First-principles data

DFT (r2SCAN) gives Sc5Mg5Ag2 [C2/m] a V/N of 22.5 A^3/atom. r2SCAN+U+rVV10 gives CsPuVCl6 [P312] a Js of 0.077 T. r2SCAN+rVV10 predicts that SrLa2Te4 [Cmcm] has a modulus of rigidity of 15.9 GPa, a Young modulus of 42.1 GPa, a Poisson's ratio of 0.33, a mass per unit volume of 5.46 g/cm3, a bulk modulus under hydrostatic loading of 40.5 GPa and an AU of 0.58. DFT (r2SCAN) predicts that Ni2MnIn [I4/mmm] has an unscreened free-electron (Drude) plasma energy of 6.74 eV, a smallest principal value of unscreened ħω_p of 6.27 eV, an energy of the lowest-lying plasmon of 13.26 eV, a negative of the ratio of the real to the imaginary part of the permittivity at 633 nm of 0.14, an absorptance averaged over the solar spectrum in the opaque limit of 39 % and a visible light transmission (VLT) through a 10 nm film of 35 %. r2SCAN shifted to the HSE06 gap predicts that NbO2F [Cc] has a photon energy at which the direct absorption coefficient reaches 1 μm⁻¹ of 4.11 eV, a calculated absorption edge offset above Eg of 0.31 eV, a photon energy at which the direct absorption coefficient reaches 10 μm⁻¹ of 4.38 eV, a 589 nm absorption coefficient due to k-conserving transitions of 0.00 per μm and an ideal solar cell efficiency for a 0.5 μm thick absorber with direct absorption only of 0.0 %. r2SCAN+U predicts that CaMn3Ga4O12 [Im-3] has an O 2p PDOS per atom integrated over occupied states of 5.0 and a barycentre of the filled part of the O 2p band referenced to the Fermi energy of -2.43 eV. DFT (r2SCAN) gives Zr4SiAs [P4/mcc] a formation enthalpy of -0.93 eV atom⁻¹. r2SCAN shifted to the HSE06 gap predicts that NaLaOsH6 [F-43m] has a photon energy at which the direct absorption coefficient reaches 10 μm⁻¹ of 4.36 eV, a 589 nm absorption coefficient due to k-conserving transitions of 0.00 per μm and an ideal solar cell efficiency for a 0.5 μm thick absorber with direct absorption only of 0.0 %. DFT (r2SCAN) gives SrLaGa2 [P21/m] a color coordinate L* of 76, an a* of -2, a CIELAB yellow-blue coordinate b* of -3 and a CIELAB chroma C* of 4. DFT (r2SCAN) gives Hf4Nb2Sn3C3 [C2/c] a principal EFG component Vzz at the Nb site of 3.18 ×10²¹ V/m², an EFG asymmetry (Nb) of 0.39, a modulus of the niobium nuclear quadrupole coupling e²Qq/h of 24.6 MHz and a highest NQR transition frequency for Nb of 4.04 MHz. DFT (r2SCAN) predicts that YScAu4Ga2 [R-3m] has a Ga 4s PDOS per atom integrated over occupied states of 1.4, a barycentre of the filled part of the Ga 4s band referenced to the Fermi energy of -6.54 eV, a Ga 4p PDOS per atom integrated over occupied states of 2.6 and a barycentre of the filled part of the Ga 4p band referenced to the Fermi energy of -3.39 eV. r2SCAN+rVV10 predicts that KAg2IrCl6 [R-3] has a principal EFG component Vzz at the K site of -0.68 ×10²¹ V/m², an EFG asymmetry (K) of 0.00, a modulus of the potassium nuclear quadrupole coupling e²Qq/h of 0.986 MHz, a highest NQR transition frequency for K of 0.493 MHz, a principal EFG component Vzz at the Ag site of 5.12 ×10²¹ V/m² and an EFG asymmetry (Ag) of 0.00. DFT (r2SCAN) predicts that La7In [Fm-3m] has a real part ε1 of the complex permittivity for 633 nm light of -19 and an imaginary relative permittivity (2nk) at 633 nm of 25. r2SCAN+rVV10 gives La3GeN [Pm-3m] a bulk modulus B0 of 79 GPa. r2SCAN+rVV10 gives Ba4Rh [Cmce] an unscreened plasma frequency of 1.81 eV, an rms Fermi velocity ⟨v_F²⟩^(1/2) of 3.00 ×10⁵ m/s, a product of resistivity and mean free path of 47.1 ×10⁻¹⁶ Ω m², a lowest plasma frequency ωp of 1.73 eV, a maximum Drude plasma frequency of 1.92 eV and a figure of merit ρλ along the optimal transport axis of 41.2 ×10⁻¹⁶ Ω m². DFT (r2SCAN) gives La2CoRh [Amm2] a mean Bader atomic volume of lanthanum of 24.2 Å³, a mean Bader atomic volume of cobalt of 21.9 Å³ and a mean Bader atomic volume of rhodium of 26.2 Å³. r2SCAN shifted to the HSE06 gap predicts that RbSc(SeO3)2 [P63mc] has a long-wavelength limit of the optical refractive index n∞ of 1.76, a high-frequency dielectric constant of 3.12, a n(589 nm) of 1.79, a Δn(λ → ∞) of 0.160, a birefringence at 589 nm of 0.173 and an Abbe no. of 40. hybrid DFT (HSE06) predicts that C6H8Cl2N4O8 [P21/c] has a calculated bandgap of 5.08 eV. r2SCAN+rVV10 shifted to the HSE06 gap gives C20H22N2O10S2Zn [C2/m] a photon energy at which the direct absorption coefficient reaches 1 μm⁻¹ of 3.76 eV, a calculated absorption edge offset above Eg of 0.13 eV, a photon energy at which the direct absorption coefficient reaches 10 μm⁻¹ of 3.96 eV, a 589 nm absorption coefficient due to k-conserving transitions of 0.00 per μm and an ideal solar cell efficiency for a 0.5 μm thick absorber with direct absorption only of 0.3 %. DFT (r2SCAN) gives Y5Ir2Ga [I4/mcm] a Ga atomic magnetic moment μ(Ga) of 0.05 μB. r2SCAN+rVV10 shifted to the HSE06 gap predicts that NaScPo2 [R-3m] has a long-wavelength limit of the optical refractive index n∞ of 2.99, a high-frequency dielectric constant of 8.91, a n(589 nm) of 3.75, a Δn(λ → ∞) of 0.348, a birefringence at 589 nm of 0.843 and a photon energy at which the direct absorption coefficient reaches 1 μm⁻¹ of 1.82 eV. DFT (r2SCAN) predicts that Ba6Pt2Ag [R3] has a calculated bandgap of 0.00 eV. r2SCAN+rVV10 shifted to the HSE06 gap gives MnOSe [Pnma] a long-wavelength limit of the optical refractive index n∞ of 3.39, a high-frequency dielectric constant of 11.5, a n(589 nm) of 4.52, a Δn(λ → ∞) of 0.926, a birefringence at 589 nm of 2.142 and a photon energy at which the direct absorption coefficient reaches 1 μm⁻¹ of 1.58 eV. DFT (r2SCAN) predicts that Sm3Cu4Ge4 [Immm] has a formation enthalpy of -0.68 eV atom⁻¹. DFT (r2SCAN) predicts that Ti2NbBi [P4/mmm] has an unscreened free-electron (Drude) plasma energy of 3.71 eV, a smallest principal value of unscreened ħω_p of 3.63 eV, an energy of the lowest-lying plasmon of 18.39 eV, a negative of the ratio of the real to the imaginary part of the permittivity at 633 nm of 0.07, an absorptance averaged over the solar spectrum in the opaque limit of 41 % and a visible light transmission (VLT) through a 10 nm film of 19 %. r2SCAN+rVV10 predicts that CaYTeSe [R3m] has a mean Bader atomic volume of calcium of 14.1 Å³, a mean Bader atomic volume of yttrium of 16.8 Å³, a mean Bader atomic volume of tellurium of 42.4 Å³ and a mean Bader atomic volume of selenium of 35.4 Å³. DFT (r2SCAN) predicts that ordered AgIn0.5Al0.5 [P4/mmm] has a mean Bader atomic volume of silver of 20.5 Å³, a mean Bader atomic volume of indium of 21.6 Å³ and a mean Bader atomic volume of aluminum of 11.7 Å³. hybrid DFT (HSE06) gives PHSF2 [P21/c] a calculated smallest valence-to-conduction band separation at the same k-point of 5.62 eV and a calculated E_gap with SO coupling of 5.61 eV. DFT (r2SCAN) predicts that Pt5Bi2 [C2/c] has a V/N of 19.8 A^3/atom. DFT (r2SCAN) predicts that Ba4PtGa3 [Pmm2] has an unscreened free-electron (Drude) plasma energy of 2.39 eV, a smallest principal value of unscreened ħω_p of 1.53 eV, an energy of the lowest-lying plasmon of 8.79 eV, a negative of the ratio of the real to the imaginary part of the permittivity at 633 nm of 0.01, an absorptance averaged over the solar spectrum in the opaque limit of 50 % and a visible light transmission (VLT) through a 10 nm film of 36 %. r2SCAN+U gives NiSn(BO3)2 [R-3] a modulus of the oxygen nuclear quadrupole coupling e²Qq/h of 5.52 MHz and a highest NQR transition frequency for O of 1.59 MHz. DFT (r2SCAN) predicts that BaZnGa3 [I-4m2] has a small-sphere absorption in water over the 400–700 nm range of 12 μm²/μm³ and a small-sphere absorption in water over the 700–1350 nm range of 6.8 μm²/μm³.